Calculated properties

Ca₆PtAg (space group Amm2), +1.5% [010] uniaxial strain; DFT (r2SCAN); density of states within about 0.2 eV of the Fermi energy: 0.696 states/eV per atom; elastic strain energy: 0.529 meV per atom; uniaxial stress (tension positive): 0.409 GPa
Cu₃BiTe₄ (space group I4/mmm); DFT (PBEsol) (remark: without LO-TO splitting); top zone-centre optical mode: 198 cm⁻¹
Ti₂IrAg (space group P4/mmm); r2SCAN+D3(BJ)+SOC; density of states within about 0.2 eV of the Fermi energy: 0.863 states/eV per atom; mean magnitude of the group velocity on the Fermi surface: 2.881 10⁵ m/s
zinc-blende BeTe, -0.5% [001] uniaxial strain; DFT (r2SCAN); D_calc: 5.008 g cm⁻³; mean nearest-neighbor separation: 2.450 Å; smallest first-neighbour distance of tellurium: 2.450 Å; maximum distance from Te to its first-shell neighbors: 2.450 Å; mean transverse strain ε_trans: 0.139 % [expt.: unstrained BeTe (zincblende, F-43m): density = 5.1 g/cm³]